DFT results

Formula & Space group & Theory & Result \\
\hline
copper zinc palladium oxide (CuZnPdO$_4$) & No. 74 & r²SCAN and HSE06 & strongest infrared line 538 cm-1; strongest infrared line's intensity 1220 km/mol; total infrared intensity 3327 km/mol; highest polar longitudinal frequency 660 cm-1 \\
dittmarite-type NH₄NiPO₄·H₂O & - & r²SCAN+U+rVV10 and HSE06 & strongest infrared line 2924 cm-1; strongest infrared line's intensity 1910 km/mol; total infrared intensity 12401 km/mol; highest polar longitudinal frequency 3584 cm-1 \\
double perovskite Mn$_2$FeReO$_6$ & - & PBEsol+U & strongest infrared line 523 cm-1; strongest infrared line's intensity 1403 km/mol; total infrared intensity 11472 km/mol; highest polar longitudinal frequency 666 cm-1 \\
barium calcium selenide (Ba$_2$CaSe$_3$) & No. 164 & r²SCAN+rVV10 and r²SCAN & strongest infrared line 150 cm-1; strongest infrared line's intensity 596 km/mol; total infrared intensity 1377 km/mol; highest polar longitudinal frequency 233 cm-1 \\
stibiocolumbite (NbSbO$_4$) & - & DFT-r2SCAN & strongest infrared line 511 cm-1; strongest infrared line's intensity 1422 km/mol; total infrared intensity 11047 km/mol; highest polar longitudinal frequency 908 cm-1 \\
K$_4$PdP$_2$S$_8$ & No. 2 & r²SCAN+rVV10 and r²SCAN & strongest infrared line 557 cm-1; strongest infrared line's intensity 1413 km/mol; total infrared intensity 3693 km/mol; highest polar longitudinal frequency 625 cm-1 \\
CuAlGeSe4 & I-4 & DFT-r2SCAN & strongest infrared line 360 cm-1; strongest infrared line's intensity 504 km/mol; total infrared intensity 1505 km/mol; highest polar longitudinal frequency 374 cm-1 \\
β-Dy$_2$B$_4$O$_9$ & - & DFT-r2SCAN & strongest infrared line 950 cm-1; strongest infrared line's intensity 1252 km/mol; total infrared intensity 13909 km/mol; highest polar longitudinal frequency 1439 cm-1 \\
magnesium nickel cobalt fluoride (MgNiCoF$_6$) & No. 163 & r²SCAN+U and HSE06 & strongest infrared line 409 cm-1; strongest infrared line's intensity 986 km/mol; total infrared intensity 2154 km/mol; highest polar longitudinal frequency 574 cm-1 \\
Sr4Se3S & R-3m & r²SCAN+rVV10 and r²SCAN & strongest infrared line 142 cm-1; strongest infrared line's intensity 675 km/mol; total infrared intensity 1880 km/mol; highest polar longitudinal frequency 263 cm-1 \\
Sr$_6$Fe(CN$_2$)$_2$N$_3$ & No. 18 & r²SCAN and PBEsol+U & strongest infrared line 2012 cm-1; strongest infrared line's intensity 2902 km/mol; total infrared intensity 11986 km/mol \\
lanthanum gold oxide (La$_3$AuO$_6$) & No. 10 & DFT-r2SCAN & strongest infrared line 260 cm-1; strongest infrared line's intensity 1401 km/mol; total infrared intensity 8128 km/mol; highest polar longitudinal frequency 660 cm-1 \\